{"compound": "Al₃NbNi₂", "space_group": "P4/mmm", "method": "GGA-PBEsol", "average DOS within approximately ±0.2 eV of the Fermi level [states/eV per atom]": 0.404, "G_VRH [GPa]": 81.06, "E_VRH [GPa]": 209.2, "c11 [GPa]": 259.4, "c12 [GPa]": 107.5, "c13 [GPa]": 138.6}
{"compound": "AlAsNiSe", "space_group": "R3m", "method": "PET-OMat-S (machine-learned potential)", "lowest q = 0 optical phonon frequency ν_opt (minus sign if imaginary) [cm-1]": 59.14}